Computed values

## Y2Cu3Au (Imm2)
r2SCAN results
ρλ along the worst axis: 20.1 ×10⁻¹⁶ Ω m²

## rhombohedral BaLi2Si2Zn2 (R-3m)
r2SCAN results
ρλ along the worst axis: 52.1 ×10⁻¹⁶ Ω m²

## Ca5Pd3 (I4/mcm)
r2SCAN results
ρλ along the worst axis: 37.3 ×10⁻¹⁶ Ω m²

## orthorhombic Ag6CaSc5 (Immm)
r2SCAN results
ρλ along the worst axis: 14.5 ×10⁻¹⁶ Ω m²

## tetragonal Ga9Ru5Y2 (I4/mmm)
r2SCAN results
ρλ along the worst axis: 46.0 ×10⁻¹⁶ Ω m²

## monoclinic AuMg4Rh (C2/m)
r2SCAN results
ρλ along the worst axis: 15.9 ×10⁻¹⁶ Ω m²

## trigonal Bi2In2Se5 (P-3m1)
r2SCAN+rVV10 results
ρλ along the worst axis: 173 ×10⁻¹⁶ Ω m²

## hexagonal Ca2GeSiZn2 (P-6m2)
r2SCAN results
ρλ along the worst axis: 115 ×10⁻¹⁶ Ω m²

## ZnIn2Ga2 (P4/mbm)
r2SCAN results
ρλ along the worst axis: 10.1 ×10⁻¹⁶ Ω m²

## triclinic F8GaZn2 (P-1)
r2SCAN+rVV10 results
ρλ along the worst axis: 301 ×10⁻¹⁶ Ω m²
current spin polarization: -100 %

## tetragonal BRh2RuY (P4/mmm)
r2SCAN results
ρλ along the worst axis: 14.7 ×10⁻¹⁶ Ω m²

## monoclinic Te4YZr (P2/m)
r2SCAN+rVV10 results
ρλ along the worst axis: 42.8 ×10⁻¹⁶ Ω m²